Computed values

With DD-r²SCAN, we obtain for Ta on the Hf site in ferroelectric orthorhombic hafnium dioxide (total magnetic moment 1 μB for q = -2 and 0 μB for q = -3, metastable configuration at q = -3) (remark: one charge is never the lowest (negative U); such values missed their lab check) a relaxation energy (charge -2, from the geometry of charge -3) of 1.28 eV, a Huang Rhys factor (charge -2, from the geometry of charge -3) of 48, an effective phonon energy (charge -2, along the -2/-3 configuration coordinate) of 22 meV, a relaxation energy (charge -3, from the geometry of charge -2) of 1.15 eV, a Huang Rhys factor (charge -3, from the geometry of charge -2) of 55 and an effective phonon energy (charge -3, along the -2/-3 configuration coordinate) of 17 meV.
Calculations on RuAl (Pm-3m) (in tension along [110], other stresses relaxed) with r²SCAN (remark: run without spin, though a magnetic state lies lower at the highest stress) yield a transverse strain (perpendicular to the load and to [001], at 1% tensile strain) of -0.1 %, a transverse strain (perpendicular to the load and to [001], at 2.5% tensile strain) of -0.3 %, a transverse strain (perpendicular to the load and to [001], at 5% tensile strain) of -0.7 %, a transverse strain (perpendicular to the load and to [001], at 7.5% tensile strain) of -1.0 %, a transverse strain (perpendicular to the load and to [001], at 10% tensile strain) of -1.4 % and a transverse strain (perpendicular to the load and to [001], at 12.5% tensile strain) of -1.9 %.
With PBEsol + a Boltzmann size-effect model, we obtain for Ag<sub>2</sub>Si<sub>2</sub>Sr (I4/mmm) (monocrystalline, zero surface specularity, mean over crystallographic orientations) (remark: not checked against measurements; its bulk resistivity comes from a calculation that missed its lab check) a square-wire resistivity at 295 K (5 nm wide) of 39.3 μΩ cm, a square-wire resistivity at 295 K (10 nm wide) of 24.4 μΩ cm, a square-wire resistivity at 295 K (20 nm wide) of 16.7 μΩ cm and a square-wire resistivity at 295 K (50 nm wide) of 12.2 μΩ cm.
Calculations on the gas-phase dissociative ionization e⁻ + AlCl2(AsH3) → AlCl2⁺ + AsH3 + 2 e⁻ with r²SCAN-D4//ωB97X-D3(BJ) (remark: not checked against measurements) yield a thermochemical threshold energy at 0 K of 8.40 eV.
With r²SCAN + T-matrix and Boltzmann transport, we obtain for H on the As site in zincblende aluminium arsenide (F-43m) (q = 0, H displaced into an interstitial–vacancy-like geometry, n<sub>def</sub> = 1 × 10²⁰ cm⁻³, T = 300 K, BTE-RTA) (remark: this method missed its lab check) a phonon frequency (below which 50% of the heat is carried) of 1.4 THz and a phonon mean free path (below which 50% of the heat is carried) of 280 nm.
With harmonic transition-state theory on RPBE//rev-vdW-DF2, we obtain for dissociation of adsorbed CH<sub>4</sub> into CH<sub>3</sub>* and H* on Al-terminated Al<sub>3</sub>Ta(110) a log10 of the forward rate constant in s⁻¹ (200 °C) of -7.0, a log10 of the forward rate constant in s⁻¹ (300 °C) of -3.9, a log10 of the forward rate constant in s⁻¹ (400 °C) of -1.8, a log10 of the backward rate constant in s⁻¹ (300 °C, per site at unit coverages) of 2.8 and a log10 of the reaction probability per collision from the gas (300 °C) of -17.0.
With r²SCAN on r²SCAN+rVV10 geometries, we obtain for a C atom (bonded to 2 N, and to 3 W of the surface) of intact adsorbed 1,3-dimethylimidazol-2-ylidene on bare W(110) (coverage 0.88 per nm²) a Bader charge of C (ground state) of 0.07 e, a Bader charge of C (with the core hole, counting its charge) of -0.54 e and an adsorbate's gain of Bader electrons with the core hole (which overstates the charge transfer) of 0.86.
With RPBE//rev-vdW-DF2, we obtain for the reaction CH2CC* → CHCC* + H* on Mo(110) an activation barrier from the adsorbed reactant of 0.74 eV.
With DD-PBE0, we obtain for amorphous indium zinc oxide (In:Zn = 1:1 in atomic ratio) with interstitial hydrogen (E<sub>F</sub> = E<sub>CBM</sub>, μ = ½E(H<sub>2</sub>)) (remark: a learned potential made the glass; not checked against measurements) a standard deviation over samples of the formation energy at the most stable site (charge +1) of 0.13 eV and a standard deviation over samples of the formation energy at the most stable site (charge -1, counting only the hydride at -1) of 0.21 eV.
Calculations on the band of the Si-Si stretch of Si bonded to three C and Si (mixed with the motion of the slab's own bonds; one mode per cell) at the reacting site after the step Si-H* + SiMe3(NMe2) → Si-SiMe3* + HNMe2 on Si(111), with one H on each top Si atom (1.2 nm² cell) with rev-vdW-DF2 (remark: the product may have lower forms; less sure, as it couples to atoms that were held) yield a harmonic wavenumber of 409 cm-1.
With HSE06-D3//r²SCAN+rVV10, we obtain for dicobalt hexacarbonyl tert-butylacetylene adsorbed on bare MgO(100) (undissociated, 0.71 molecules/nm²) (remark: not checked against measurements) an adsorption energy (negative if bound) of -1.40 eV.
With HSE06 on r²SCAN+rVV10 geometries, we obtain for wurtzite AlN co-doped with Sr (4.17% of cation sites) and Sn (4.17% of cation sites) (0 GPa, one Al<sub>44</sub>Sr<sub>2</sub>Sn<sub>2</sub>N<sub>48</sub> quasirandom supercell, spatially uniform +P to −P switching through P6_3/mmc) a computed band gap (at the transition state) of 3.60 eV.
With HSE06, we obtain for the O-site N dopant in amorphous InGaZnO (In/Ga/Zn = 1/1/2) (O site originally coordinated by three Zn at 1.96, 1.97 and 2.12 Å and one In at 2.17 Å) (remark: a learned potential made the glass; not checked against measurements, and a related check on crystals missed; a single hole may be bound too weakly; one site in one model) a transition level below conduction band (+1/0) of 1.65 eV, a transition level below conduction band (0/-1) of 0.76 eV, a transition level above valence band (+1/0) of 0.74 eV and a transition level above valence band (0/-1) of 1.63 eV.
Calculations on W(CO)6 adsorbed on a full inhibitor layer of (dimethylamino)trimethylsilane (bound by SiMe3(NMe2) + H* → SiC3H9* + C2H7N; 2.7 per nm²), less one molecule per cell, on amorphous Al<sub>2</sub>O<sub>3</sub> surface bearing 7.2 OH groups per nm² (1.11 nm² surface unit cell, gas-phase pressure of 10 Pa) with transition-state theory on r²SCAN+rVV10 (remark: not checked against measurements; one patch of a glass that a learned potential made; the slab has a lower form; with estimated vibrations) yield a log10 of the equilibrium fractional coverage by the intact molecule, ignoring reactions (250 °C) of -6.8.
With B2GP-PLYP-D3(BJ)//ωB97X-D3(BJ), we obtain for H⁻ formation from gaseous BH<sub>2</sub>(SiH<sub>3</sub>) by electron-induced ion-pair dissociation, leaving BH(SiH<sub>3</sub>)⁺ (remark: not checked against measurements) a thermochemical threshold energy at 0 K of 11.22 eV.
With HSE06 on r²SCAN geometries, we obtain for an In atom (bonded to 5 O; 3.00 Å from the defect) at interstitial H (charge -1; as a hydroxyl; nearest metals Ga at 2.4 Å, Zn at 2.6 Å, In at 3.0 Å, Ga at 3.1 Å and Zn at 3.3 Å) in amorphous oxide with a metal composition of In:Ga:Zn = 1:3:2 (remark: such values missed their lab check, which had only other elements; a learned potential made the glass; metals trap two of the electrons, and in HSE06 such forms are almost never as stable as charge +1; includes a lasting rearrangement of the glass) a quadrupole coupling C_Q of ¹¹⁵In of -363 MHz.